DFT results

Formula  Symmetry  System  Theory  Mean transverse strain [%]
wurtzite InN  P63mc  +2.4% uniaxial strain along [11-20]  PBEsol  -0.786
ScAlN2  P4/mmm  -0.5% uniaxial strain along [110]  PBEsol  0.120
BeZnS2  R3m  +1.5% uniaxial strain along [0001]  PBEsol  -0.338
InAl2BN4  P-42m  +1% uniaxial strain along [001]  PBEsol  -0.317